Computed values

[TASK] interstitial H in the near-interface region of the Al2O3/In0.5Ga0.5As(110) system, 8.0 Å into the In0.5Ga0.5As from interface 2, the lower (110) face of In0.5Ga0.5As against Al2O3, bonded to 1 As at charge +1, bonded to 1 Ga at charge -1 (remark: one site in one model; the same calculation in HSE06 missed its lab check): transition level above valence band of In0.5Ga0.5As (+1/-1) = 0.61 eV